Calculated properties

Calculations on the neutral gold vacancy (V_Au) (next to 6 Au, 3 In and 5 Sc) in trigonal Sc2Au3In intermetallic in P-3m1 (36 atoms per supercell) with v2-sregTM yield a DOS within ~0.4 eV of E_F of 0.536 states/eV per atom.
Calculations on orthorhombic TiNiSi in Pnma with DFT-LDA yield a DOS within ~0.4 eV of E_F of 0.555 states/eV per atom.
With HSE06 hybrid DFT, we obtain for the (010) surface of Y6RhZn5 in Cmmm (7.4 Å film) a workfunction of 3.48 eV.
Calculations on a (10-11) slab of rhombohedral Ta7Rh6 intermetallic in R-3m (4.4 Å thick film) with PET-MAD-S 1.6 (machine-learned potential) yield an E_surf of 2.81 J m-2.
Calculations on the (010) surface of Ag2GeTe3 in Cc (20.0 Å film) with r2SCAN+rVV10 yield an ionization potential (IP) of 5.08 eV.
Calculations on a (100)-oriented slab of calcium zinc aluminum silicide (CaZn2AlSi) (~12 Å slab cut parallel to {100} of the tetragonal parent structure, with Li occupying the outermost Ca sites) with HSE06 hybrid DFT yield a calculated bandgap of 0.00 eV.
With r2SCAN+rVV10, we obtain for the neutral germanium vacancy (V_Ge) in orthorhombic zirconium tungsten germanide (ZrWGe) in Pnma (24-atom supercell, elemental reference states) (remark: doubtful: it includes the strain energy of another functional's geometry) a defect formation enthalpy ΔH_f of 3.80 eV.
With BEEF-vdW, we obtain for W substituting for Bi in La8Bi3Te4Se in R-3m (1 in 6) (remark: doubtful: it includes the strain energy of another functional's geometry) a substitution energy E_sub of 4.44 eV.
With MACE-MPA-0+D3(BJ) (machine-learned potential), we obtain for an ultrathin sheet of rhombohedral BiSbSeTe2 in R-3m (2-layer) a cleavage energy E_cl of 0.47 J m-2.
With r2SCAN meta-GGA, we obtain for a (001) slab of orthorhombic FeZn2 intermetallic in Cmcm (4.2 Å thick film) (remark: doubtful) a DOS within ~0.2 eV of E_F of 0.591 states/eV per atom.
Calculations on orthorhombic TaV3Cu2 intermetallic in Amm2 with PET-OMAD-S (machine-learned potential) yield an E_f of 0.07 eV/atom.
With DFT (PBEsol), we obtain for Pb4Sn4Se3Te5 in Cm a bulk modulus B of 47 GPa.
Calculations on nitrogen at the sulfur position (N_S) in PbFCl-type lanthanum sulfofluoride (1 of 8 replaced) with HSE06 hybrid DFT yield an a of 3.977 Å, a length of lattice vector c of 7.100 Å, an average of the 13 shortest interatomic distances from the doping site of 3.151 Å and a ΔV/V (per-atom volumes) of -1.452 %.
Calculations on monoclinic Rb2NbF2Br4 in C2/m with WC yield an E_f of -2.13 eV/atom.
With PET-OMat-S (machine-learned potential), we obtain for niobium at the tantalum position (Nb_Ta) (site 3 of 3) in tetragonal Ta5Ru3 intermetallic in P4/mmm (1 of 20 replaced) a substitution energy E_sub of 0.19 eV.
With r2SCAN meta-GGA, we obtain for the neutral hafnium vacancy (V_Hf) (6-fold site) in orthorhombic Hf5IrGa2 intermetallic in Fmmm (32 atoms per supercell) a mean outward NN displacement Δr around the defect of -0.013 Å and a maximum change in position of a host atom of 0.483 Å.